r2SCAN run on wurtzite GaN (space group P63mc), B on Ga's site next to Fe on Ga's site, charge 0, C1 symmetry, local vibrational mode: the 2nd highest of 7 (remark: may lie within the host's longitudinal optical band) finished: isotope shift of the harmonic wavenumber (¹⁰B in place of ¹¹B at the defect's B) = 14.2 cm-1